With r2SCAN, we obtain for a dilute O atom occupying a N lattice site in orthorhombic Ti₂ScN₃ in Immm a ΔH_soln (at solute saturation) of 0.82 eV and a volume change ΔV of 0.7 Å³ per solute atom.
With r2SCAN, we obtain for an isolated Nb solute atom in tetragonal Mn₂VTi in P4/mmm (remark: it replaces Ti) a ΔH_soln (at solute saturation) of 0.27 eV, a volume change ΔV of 2.9 Å³ per solute atom and an impurity magnetic moment of -0.8 μB.
Calculations on the (010) surface of Ag2Cr2GeS6 in C2/m (ending in half a plane of GeS2 over AgCr) with r2SCAN yield a displacement of surface sulfur atoms away from the middle of the slab of 0.24 Å and a displacement of surface germanium atoms away from the middle of the slab of -0.42 Å.
Calculations on a N atom occupying a Se lattice site in monoclinic Al₂Cu₂SeS₃ in C2 with r2SCAN with HSE06 band edges (remark: further charges may be stable) yield a ZPL energy for electron capture by the 0 charge state of 2.17 eV, a Franck-Condon shift dFC for capture of an electron by a center of charge 0 of 0.17 eV, a mean phonon energy ħω for electron capture at q = 0 of 54 meV, a lower bound on the Huang–Rhys factor S for electron capture in charge state 0 of 3.2, a classical ΔEb for nonradiative electron capture at charge 0 of 5.79 eV and a free-to-bound emission peak (radiative electron capture, initial q = 0) of 2.00 eV.
Calculations on the Ca self-interstitial in monoclinic CaGe₂O₅ with HSE06 (remark: further charges may be stable) yield a transition level (2+/0) above Ev of 3.84 eV and a transition level (2+/0) below Ec of 0.79 eV.
With r2SCAN, we obtain for a vacancy–H defect pair (V_Al–Hᵢ) in theta-Al₂O₃ a pair binding energy for V_Al′ + Hᵢ• ⇌ (V_Al–Hᵢ)× (isolated defects minus complex) of 1.94 eV and a pair binding energy for V_Al′′ + Hᵢ• ⇌ (V_Al–Hᵢ)′ (isolated defects minus complex) of 2.75 eV.
With r2SCAN with HSE06 band edges, we obtain for a Mg vacancy in orthorhombic MgCa₃O₄ in Cmmm a ZPL energy for electron capture by the -1 charge state of 4.28 eV, a Franck-Condon shift dFC for capture of an electron by a center of charge -1 of 1.06 eV, a mean phonon energy ħω for electron capture at q = -1 of 52 meV, a lower bound on the Huang–Rhys factor S for electron capture in charge state -1 of 20.4, a classical ΔEb for nonradiative electron capture at charge -1 of 2.43 eV and a free-to-bound emission peak (radiative electron capture, initial q = -1) of 3.22 eV.
Calculations on an Y antisite on the Sr site in triclinic Y₂SrSi₃O₁₀ in P1̄ with r2SCAN with HSE06 band edges yield a double acceptor level (-/2-) above Ev of 6.61 eV, a double acceptor level (-/2-) below Ec of 0.20 eV, a triple acceptor level (2-/3-) above Ev of 6.76 eV and a triple acceptor level (2-/3-) below Ec of 0.06 eV.
Calculations on the (110) surface plane of triclinic Nb₂K₄Si₈O₂₃ in P1̄ (O-terminated, with K, KO, Si and O beneath, from the bulk band edges) with r2SCAN yield a VBM depth below vacuum of 6.72 eV.
Calculations on F on O's site in Ca2ZrTiSi2O10 in P-1 (site 2i at 0.39 0.24 0.57) with DD-RSH-CAM (remark: further charges may be stable) yield a donor level (+/0) above Ev of 4.62 eV and a donor level (+/0) below Ec of 2.32 eV.
With r2SCAN with HSE06 band edges, we obtain for a vanadium atom occupying a Mg lattice site in tetragonal Zn₃MgS₄ in I4̄2m an emission bandwidth at 300 K for hole capture by a center of charge 0 of 0.42 eV.
Calculations on spinel Cr₂MnS₄ in Fd3̄m with r2SCAN yield a computed Eg^dir of 1.48 eV.